Simulation summary

[PET-OMAD-S (machine-learned potential)] Cu4Zr2TeS5 (space group Cm) (remark: doubtful: the cell and its end members may not have kept one structure): energy of mixing from Cu2ZrTe3 and Cu2ZrS3 in the C2/m structure = 10.13 meV/atom